Simulation summary

compound & space group & theory & result \\
\hline
ScMg3Ag4 & P4/mmm & DFT (r2SCAN) & 3d-projected local density of states at the Fermi level per eV per scandium atom 1.38; 4d-projected local density of states at the Fermi level per eV per silver atom 0.042 \\
Ca$_{2}$Ni$_{2}$Ir & C2/c & DFT (r2SCAN) & 3d-projected local density of states at the Fermi level per eV per calcium atom 0.17; 3d-projected local density of states at the Fermi level per eV per nickel atom 0.68; 5d-projected local density of states at the Fermi level per eV per iridium atom 0.79 \\
Ba$_{3}$Zn$_{8}$ & Immm & DFT (r2SCAN) & 5d-projected local density of states at the Fermi level per eV per barium atom 1.18; 3d-projected local density of states at the Fermi level per eV per zinc atom 0.006 \\
NbRuPd2 & Pmma & DFT (r2SCAN) & 4d-projected local density of states at the Fermi level per eV per niobium atom 0.64; 4d-projected local density of states at the Fermi level per eV per ruthenium atom 0.75; 4d-projected local density of states at the Fermi level per eV per palladium atom 0.32 \\
PdSe & P42/mmc & DFT (r2SCAN) & 4d-projected local density of states at the Fermi level per eV per palladium atom 0.18; 4p-projected local density of states at the Fermi level per eV per selenium atom 0.18 \\
Zr$_{2}$FePt$_{3}$Si$_{4}$ & P-4m2 & DFT (r2SCAN) & 4d-projected local density of states at the Fermi level per eV per zirconium atom 0.35; 3d-projected local density of states at the Fermi level per eV per iron atom 0.36; 5d-projected local density of states at the Fermi level per eV per platinum atom 0.075; 3p-projected local density of states at the Fermi level per eV per silicon atom 0.12 \\
La$_{3}$Mg$_{2}$Pd$_{4}$ & C2/m & DFT (r2SCAN) & 5d-projected local density of states at the Fermi level per eV per lanthanum atom 1.08; 4f-projected local density of states at the Fermi level per eV per lanthanum atom 0.083; 4d-projected local density of states at the Fermi level per eV per palladium atom 0.14 \\
Ta2V & Cmcm & DFT (r2SCAN) & 5d-projected local density of states at the Fermi level per eV per tantalum atom 0.33; 3d-projected local density of states at the Fermi level per eV per vanadium atom 0.63 \\
Zn5Bi & P6/mmm & DFT (r2SCAN) & 3d-projected local density of states at the Fermi level per eV per zinc atom 0.009; 6s-projected local density of states at the Fermi level per eV per bismuth atom 0.004; 6p-projected local density of states at the Fermi level per eV per bismuth atom 0.48 \\
Ca8CuSn2 & C2/m & DFT (r2SCAN) & 3d-projected local density of states at the Fermi level per eV per calcium atom 0.42; 3d-projected local density of states at the Fermi level per eV per copper atom 0.10; 5s-projected local density of states at the Fermi level per eV per tin atom 0.008; 5p-projected local density of states at the Fermi level per eV per tin atom 0.13 \\
La$_{3}$Au$_{2}$Ge$_{4}$ & C2/m & DFT (r2SCAN) & 5d-projected local density of states at the Fermi level per eV per lanthanum atom 0.97; 4f-projected local density of states at the Fermi level per eV per lanthanum atom 0.070; 5d-projected local density of states at the Fermi level per eV per gold atom 0.078; 4s-projected local density of states at the Fermi level per eV per germanium atom 0.022; 4p-projected local density of states at the Fermi level per eV per germanium atom 0.16 \\
La$_{2}$Pd$_{4}$GaGe$_{3}$ & P-4m2 & DFT (r2SCAN) & 4p-projected local density of states at the Fermi level per eV per germanium atom 0.54 \\